{"compound": "OH-terminated amorphous HfO2 (6.7 OH nm⁻²)", "system": "intact adsorbed SF4, areal coverage of 0.84 per square nanometer", "method": "r2SCAN on r2SCAN+rVV10 geometries", "remark": "one small patch, and a learned potential made the glass", "ΔE_vac (adsorbate-covered minus adsorbate-free surface) [eV]": 0.03}
{"compound": "HfO2/SiO2 on strained Si0.75Ge0.25(001) lattice-matched in plane to Si", "system": "Si atom (bonded to 1 F at 1.60 Å, 1 O at 1.65 Å, 1 Si at 2.31 Å and 1 Ge at 2.33 Å; bonded to the added F; 0.7 Å into the Si0.75Ge0.25 from the Si0.75Ge0.25/SiO2 interface at the channel's upper face) at a Si dangling bond (backed by one Ge, one O and one Si) with added F (charge 0; 0.2 Å into the Si0.75Ge0.25 from the Si0.75Ge0.25/SiO2 interface at the channel's upper face) in a stack", "method": "PBEsol ΔSCF on HSE06 geometries", "remark": "atoms' shifts narrowly missed their lab check; one small model of the interface; the alloy is an ordered stand-in; the frozen core made Si's shifts 12% too large in test molecules", "XPS binding-energy shift of Si 2p from the same atom's defect-free value [eV]": 0.85, "initial-state contribution to the Si 2p core-level shift relative to the same atom without the defect [eV]": 0.71, "final-state term of ΔE_B(Si 2p) relative to the same atom in the defect-free model [eV]": 0.14}